First-principles data

PBEsol predicts that a neutral Si monovacancy (site 3 of 3) in La<sub>2</sub>Rh<sub>3</sub>GaSi<sub>4</sub> [P-4m2] (calculated in a cell of 30 atoms) has a mean density of states in a window of roughly ±0.4 eV centred on E<sub>F</sub> of 0.601 states/eV per atom. MS-B86bl predicts that Pd<sub>6</sub>Bi<sub>5</sub>AsSb<sub>2</sub> [P1] (middle dopant pair) has a mean density of states in a window of roughly ±0.4 eV centred on E<sub>F</sub> of 0.452 states/eV per atom. rSCAN predicts that a neutral Zn-on-Hf antisite in YHf2Zn6 [P6/mmm] (27-atom cell) (remark: doubtful: the average over energy may be far from the value at the Fermi level itself, and can even change the other way) has a mean density of states in a window of roughly ±0.4 eV centred on E<sub>F</sub> of 0.535 states/eV per atom. TM predicts that Au substituting for Pd (4-fold site) in Ca2MgPd3As4 [P-4m2] (1 in 12) has a mean density of states in a window of roughly ±0.4 eV centred on E<sub>F</sub> of 0.357 states/eV per atom.